Simulation summary

[HSE06+D3(BJ)] S vacancy complexed with NH near the amorphous HfO2/monolayer WS2 interface, interface 1, 1.5 Å deep in the monolayer WS2 (remark: one site in one model; the passivant doesn't stay bonded at the defect; this method missed its lab check): isotropic N-14 hyperfine coupling of the atom with the most spin (charge state +1) = 23.8 MHz
[DFT (r2SCAN)] cubic BAs (F-43m), S migration by the interstitial mechanism, path: the lowest for long-range travel, charge 0 (remark: an unconfirmed saddle; not checked against measurements): migration barrier at a hydrostatic volume change of -1.5% = 1.035 eV, migration barrier at a hydrostatic volume change of +1.5% = 0.962 eV, migration barrier at -2% biaxial strain in the (001) plane in the most favourable orientation = 1.068 eV, migration barrier at +2% biaxial strain in the (001) plane in the most favourable orientation = 0.890 eV, migration barrier at -1% strain under uniaxial stress along [110] in the most favourable orientation = 0.972 eV, migration barrier at +1% strain under uniaxial stress along [110] in the most favourable orientation = 0.976 eV
[r2SCAN on r2SCAN+rVV10 geometries] 2H-MoSe2:F (P63/mmc, [F] = 3.2×10²⁰ cm⁻³, 1% of Se sites), bulk layered material, dopants in the neutral charge state, periodically repeated, pristine-host r2SCAN+rVV10 cell, Cs (m) point symmetry at the dopant site, without SOC (remark: not checked against measurements; another form is close in energy, and other methods may prefer it): magnetic moment per dopant = 1 μB, magnetic moment on F = 0.04 μB, magnetic moment on F's neighbors = 0.91 μB
[HSE06 on r2SCAN geometries] amorphous In-Ga-Zn oxide (In:Ga:Zn = 2:3:1), O atom (bonded to 1 In and 2 Ga; 3.51 Å from the defect) at interstitial H (charge +1; as a hydroxyl; nearest metals Ga at 2.3 Å, Ga at 2.5 Å, Ga at 2.5 Å, Ga at 2.9 Å and Zn at 3.0 Å) (remark: such values missed their lab check; a learned potential made the glass; includes a lasting rearrangement of the glass): quadrupole coupling C_Q of ¹⁷O = 5.49 MHz
[r2SCAN+rVV10] monoclinic (P21/c) Hf0.25Zr0.75O2 with Si on 3.12% of the cation sites, stress-free, one quasi-random Zr24Hf7SiO64 cell: effective coordination number of O = 3.3, mean bond length of O = 2.107 Å
[DFT (r2SCAN)] Cu (No. 225), Ir_Cu-H_i pair, supercell of 108 sites, pair distance 1.69 Å, 3 shared host neighbours, H with 3 neighbouring Cu: shortest H-Cu distance = 1.67 Å
[rev-vdW-DF2] α-cristobalite SiO2(101) with 4.9 single silanols per nm², band of the O-H stretch of hydrogen-bonded OH bonded to Si (the higher in wavenumber of 2 such; one mode per cell) at the reacting site after the step O-MoCl4* + H2O → O-MoCl3(OH)* + HCl (earlier: MoCl5 binds at O-H and loses Cl as HCl), 1.6 nm² cell (remark: the product may have lower forms): mean length of the stretching bonds = 0.982 Å
[r2SCAN+rVV10//rev-vdW-DF2] the reaction CH2CCHC(CH2)O* → CH2C(O)CHCCH* + H* on Al/Ru-terminated RuAl(110) (remark: the same calculation in rev-vdW-DF2 missed its lab check; the slab's lower magnetic state isn't used): activation barrier from the adsorbed reactant = 0.19 eV
[PBEsol ΔSCF on r2SCAN+rVV10 geometries] bare β-Ga2O3(010), F atom (bonded to Ga of the surface) of reacted WF6 (split into F5W (on Ga and O) and F (on Ga)), coverage 0.73 per nm² (remark: not checked against measurements; the surface is metastable, as it has a lower form; other products may be lower): core-level F 1s binding-energy shift (relative to F bonded to W in gaseous WF6) = -4.14 eV
[DFT (r2SCAN)] Al3Ti (No. 139), bismuth on the aluminum site, most stable of the symmetry-inequivalent sites: magnetic moment of Bi = 0 μB, relaxation volume = 11.0 Å³, shortest Bi-Al distance = 2.84 Å, shortest Bi-Ti distance = 2.89 Å
[G0W0@ωB97X-D3(BJ)//ωB97X-D3(BJ)] gaseous AlMe2(SiH3), name: dimethyl(silyl)aluminium (remark: not checked against measurements): binding energy of occupied level 8 (counted from the highest, with levels of like energy grouped) = 21.9 eV
[hybrid DFT (HSE06)] monoclinic O2Zr (No. 14), fluorine–scandium defect pair (F(O)–Sc(Zr)), charge +1, spin 1/2, on the O site with 3 Zr at a mean 2.09 Å, about C1 symmetry, nucleus: Sc with 6 O at 2.08 to 2.22 Å and 1 F at 2.19 Å, part of the defect, 2.16 Å from the atom with the most spin: net spin on the atom (in its Voronoi cell) = -0.006 electrons, net s spin on the atom (in its PAW sphere) = -0.001 electrons, net p spin on the atom (in its PAW sphere) = -0.002 electrons, net d spin on the atom (in its PAW sphere) = -0.007 electrons
[hybrid DFT (HSE06)] anatase O2Ti (No. 141), zinc on the titanium site, charge -1, spin 1/2, about C2v symmetry, nucleus: O with 3 Ti at 1.92 to 1.99 Å, 2.7 Å from the atom with the most spin, mean of 4 alike (remark: this charge is never the stable one): isotropic ¹⁷O hyperfine coupling a = -9.18 MHz, axial ¹⁷O hyperfine coupling b (A∥ = a + 2b) = -6.27 MHz, quadrupole coupling eQVzz/h of ¹⁷O = -1.20 MHz, field-gradient asymmetry η = 0.72, net spin on the atom (in its Voronoi cell) = 0.035 electrons, net s spin on the atom (in its PAW sphere) = 0.001 electrons
[DFT (r2SCAN)] amorphous In-Ga-Zn oxide (In:Ga:Zn = 2:1:3), In atom (bonded to 5 O at 2.08 to 2.21 Å), defect-free, quenched sample 7 (remark: such values missed their lab check, which had only other elements; a learned potential made the glass): quadrupole coupling C_Q of ¹¹⁵In = 217 MHz, field-gradient asymmetry η = 0.09
[harmonic transition-state theory on rev-vdW-DF2] the reaction MoF6* → MoF5* + F* on Si-terminated tetragonal MoSi2(112) precovered with 7.3 H per nm², 1.24 nm² cell (remark: this method missed its lab check on clean surfaces' barriers; the layer rearranges into a higher form than its reference, and a lower one may exist; a ligand has nearly left the adsorbed molecule; the surface itself rearranges; the saddle is mainly another motion than the bond's breaking; may be too fast, as any rise to the separated fragments isn't counted): log10 of the forward rate constant in s⁻¹ (200 °C) = 9.0, log10 of the forward rate constant in s⁻¹ (300 °C) = 9.6, log10 of the forward rate constant in s⁻¹ (400 °C) = 10.1
[r2SCAN on r2SCAN+rVV10 geometries] clean Co(0001), surface Co atom (bonded to 9 Co, and to I of the adsorbate; 0.1 Å above the adsorbate-free surface's top heavy atom; one of 4 alike) beside intact adsorbed SiH2I2, 1.19 nm⁻² coverage (remark: at best metastable, as a reacted form is lower): Bader charge of Co (ground state) = -0.01 e, Bader charge of Co (with the core hole, counting its charge) = -0.09 e, local spin moment of Co (ground state) = 1.76 μB, local spin moment of Co (with the core hole) = 0.46 μB